First-principles data

When the vacancy-oxygen pair (V_Mo–O_S) in 2H-molybdenum disulphide (2H, lattice at experimental values, defect charge -2, symmetry C1) is calculated with GGA-PBEsol (remark: the structure may be metastable in r2SCAN), the bond length O-Mo (the shortest at the defect) is 1.909 Å.